First-principles data

α-cristobalite SiO2(101) with 4.9 single silanols per nm², reaction O-Hf(C5H5)2Me* + H2O → O-Hf(C5H5)2(OH)* + CH4 (co-reactant's ligand exchange; following O-H* + HfCp2Me2 → O-Hf(C5H5)2Me* + CH4; the grafted Hf is bonded to one O of the surface), 1.63 nm² cell | r2SCAN+rVV10 | length of the new Hf-O bond in the product 2.06 Å | length of the new H-O bond in the product 0.99 Å
monoclinic HfO₂, C_O-Y_Hf associate, ground-state structure at each charge state q | r2SCAN (remark: not checked against measurements) | transition level above valence band (+3/+2) 1.81 eV | pressure coefficient of the transition level's height above the valence band (+3/+2) -18 meV/GPa | pressure coefficient of the transition level's depth below the conduction band (+3/+2) 24 meV/GPa